crystal; symmetry; case; functional; remark; result
NiSc₂La; P4/mmm, tetragonal; -; vdW-DF-cx; -; "DOS within ~0.2 eV of EF 1.142 states/eV per atom; average Fermi velocity 3.060 10⁵ m/s"
Al₂Pt₂LaSc; P3̄m1, trigonal; P = 8 GPa; GGA-PBEsol; -; DOS within ~0.2 eV of EF 0.561 states/eV per atom
AuAs; Cmcm; -; r2SCAN meta-GGA; -; "DOS within ~0.2 eV of EF 0.338 states/eV per atom; average Fermi velocity 6.783 10⁵ m/s; isotropically averaged Drude plasma energy 5.183 eV; mean ρ0 × λ over crystal directions 16.40 10⁻¹⁶ Ω m²"
SnInCu₂Ba; I4̄m2, tetragonal; -; r2SCAN+SOC; -; DOS within ~0.2 eV of EF 0.504 states/eV per atom
CrB-type VB; Cmcm; -; r2SCAN meta-GGA; -; "DOS within ~0.2 eV of EF 0.281 states/eV per atom; average Fermi velocity 4.147 10⁵ m/s; isotropically averaged Drude plasma energy 4.100 eV; mean ρ0 × λ over crystal directions 13.63 10⁻¹⁶ Ω m²"
NiAgRu₂; P4mm, tetragonal; -; HSE06 hybrid DFT; -; "DOS within ~0.2 eV of EF 0.798 states/eV per atom; average Fermi velocity 4.673 10⁵ m/s"
Ag₃Sb; Pmmn, orthorhombic; -; DFT-LDA; -; DOS within ~0.2 eV of EF 0.243 states/eV per atom
NiAg2; I4/mmm; -; LDA (VWN); doubtful: the average over energy may be far from the value at the Fermi level itself, and can even change the other way; "DOS within ~0.2 eV of EF 0.758 states/eV per atom; average Fermi velocity 4.043 10⁵ m/s"
ZnCo3Al2; P4/mmm; -; AM05; -; DOS within ~0.2 eV of EF 0.379 states/eV per atom
ordered Zn₀.₅Cd₀.₅O; P4/mmm, tetragonal; uniaxially strained by +3.6% along [001], zero transverse strain; GGA-PBEsol; -; "DOS within ~0.2 eV of EF 0.085 states/eV per atom; strain energy 9.066 meV atom⁻¹; σ_uniaxial (tensile > 0) 6.572 GPa"
GaZn₃Ca; I4mm, tetragonal; -; HISS+SOC; -; DOS within ~0.2 eV of EF 0.312 states/eV per atom
IrGe; P6₃/mmc, hexagonal; -; GGA-PBEsol; -; "DOS within ~0.2 eV of EF 0.360 states/eV per atom; average Fermi velocity 8.284 10⁵ m/s; shear modulus (VRH average) 71.98 GPa; aggregate Young's modulus Y (VRH) 193.7 GPa; C11 250.4 GPa; C12 183.6 GPa"